Q: What does HSE06 give for Cs3P2Ru4Si2Y in P4/mmm, No. 123?
A: The computed energy band gap is 0.0 eV.

Experiment gives AgF (Fm-3m) a band gap of 2.8 eV.
Q: What does r²SCAN give for rock-salt AgF?
A: The computed energy band gap is 0.0 eV.

Task: estimate the HSEsol result for Al6Ba16CuNbS40Sb8 in Cm, No. 8.
Answer: computed energy band gap 1.5 eV

In the lab, Cd0.75Hg0.25Te (alloy, F-43m) shows an optical gap of 1.15 eV (film, electrodeposited as x = 0.72, annealed at 300 C with Hg loss, optical absorption).
Q: What does HSE06 give for Cd3HgTe4 in P-43m, No. 215?
A: The computed energy band gap is 1.1 eV.

Task: estimate the r²SCAN result for BCo2Pt6 in Fm-3m, No. 225.
Answer: computed energy band gap 0.0 eV

Q: What does HSE06 give for BaCaTi2O6 in Pmc21?
A: The computed energy band gap is 3.9 eV.

Task: estimate the HSE06 result for smithsonite (ZnCO3) in R-3c.
Answer: computed energy band gap 5.9 eV

In the lab, Hf2La2O7 (pyrochlore, Fd-3m) shows an optical gap of 5.55 eV (film, indirect, annealed at 950 C, transmittance Tauc plot).
Q: What does HSE06 give for Hf2La2O7 in P21, No. 4?
A: The computed energy band gap is 6.0 eV.

Task: estimate the G0W0 with spin-orbit coupling result for Ca3GeS2Se2 in P21, No. 4.
Answer: computed energy band gap 2.1 eV

Q: What does HSE06 give for CsMg4Sb3 in P4/mmm, No. 123?
A: The computed energy band gap is 1.4 eV.

Task: estimate the HSE06 result for HgBe4Te5 in C2.
Answer: computed energy band gap 2.4 eV

Q: What does HSE06 give for Ca4PdO6 in R-3c?
A: The computed energy band gap is 3.6 eV.

Q: What does PBEsol give for Al9Co2La in P6/mmm, No. 191?
A: The computed energy band gap is 0.0 eV.

Task: estimate the DD-r2SCANH with spin-orbit coupling result for AlBeN4PZn in I-4, No. 82.
Answer: computed energy band gap 5.1 eV

Task: estimate the r²SCAN result for CoFe3Sc2 in P4332, No. 212.
Answer: computed energy band gap 0.0 eV

Task: estimate the r²SCAN result for Ba4Y2Cu6O13 in Pmmm.
Answer: computed energy band gap 0.0 eV